Calculated properties

B3LYP-D4/C-PCM with no outer waters gives [Zn(C2H3O2)2(H2O)4] in aqueous solution (octahedral, singlet, ligand bound by 2 carboxyl O; ligand, in any protonation state: acetate) a Zn–O(carboxyl) bond length of 2.061 angstrom, a min. Zn–water bond length of 2.149 angstrom and a length of the longest zinc–water bond of 2.195 angstrom.
B3LYP-D4/C-PCM with no outer waters predicts that [Zn(C2H3O2)(OH)(H2O)3] in aqueous solution (trigonal bipyramidal, singlet, ligand bound by 1 carboxyl O; ligand, in any protonation state: acetate) has a Zn–O(carboxyl) bond length of 2.009 angstrom, a Zn–OOH distance of 1.907 angstrom, a min. Zn–water bond length of 2.095 angstrom and a length of the longest zinc–water bond of 2.256 angstrom.